Calculated properties

## O₇PrSm₂Ta (Cmcm, orthorhombic)
PBE0 results
remark: 4f levels left out
calculated E_gap: 5.87 eV

## Ag₁₂GaIr₁₁S₂₄ (P-3m1, trigonal)
r2SCANh results
volume per atom: 19.6 Å³/atom